First-principles data

[DFT-LDA] PtCuSn₂ (space group P3̄m1): density of electronic states g(E) within roughly 0.2 eV on either side of the Fermi level = 0.351 states/eV per atom, ⟨vF⟩ = 9.342 10⁵ m/s
[DFT (PBE)] rock-salt TiN (space group Fm-3m), (001) surface, 4.2 Å film: density of electronic states g(E) within roughly 0.2 eV on either side of the Fermi level = 0.555 states/eV per atom
[DFT-LDA] VWSi4 (space group Cmmm): density of electronic states g(E) within roughly 0.2 eV on either side of the Fermi level = 0.329 states/eV per atom
[DFT (PBEsol)] rhodium, (111) surface slab, about 11 Å thick: density of electronic states g(E) within roughly 0.2 eV on either side of the Fermi level = 1.518 states/eV per atom